Calculated properties

formula & symmetry & system & functional & result \\
\hline
CuMgO2 & Pm & - & TPSS & net magnetic moment μ 0.20 Bohr magnetons per atom \\
tungsten molybdenum nitride W$_3$Mo$_5$N$_8$ & P-3m1 & - & WC & average DOS within approximately ±0.4 eV of the Fermi level 0.389 states/eV per atom \\
Sb$_4$SSe$_2$Te$_3$ & Cm & (001) in-plane biaxial strain of -1% & PBE+D3(BJ) & maximum first-shell Se–neighbour separation r$_{max}$ 2.989 Å; strain perpendicular to the (001) plane 0.805 % \\
cadmium zinc oxide CdZnO$_2$ & P3m1 & lattice parameters set to MgZnO$_2$ values & PBEsol & average nearest-neighbour interatomic distance 1.950 Å; average distance from the Cd site to its 4 nearest neighbors 2.063 Å \\
CoPd$_3$Ge$_2$Si$_2$ & P4mm & - & PBEsol & average DOS within approximately ±0.2 eV of the Fermi level 0.233 states/eV per atom \\
Ge$_4$SnSiN$_8$ & R3m & (0001) in-plane biaxial strain of +0.5% & PBEsol & hole effective mass (harmonic mean over directions) 0.717 mₑ; strain energy 0.804 meV per atom; average in-plane stress (tensile positive) 2.778 GPa \\
Mg$_3$CdS$_3$Se & Amm2 & - & PET-MAD-S 1.6 (machine-learned potential) & K$_0$ 56 GPa \\
indium scandium aluminum nitride InSc$_2$AlN$_4$ & P-4m2 & (001) in-plane biaxial strain of +0.75% & PBEsol & strain perpendicular to the (001) plane -1.262 % \\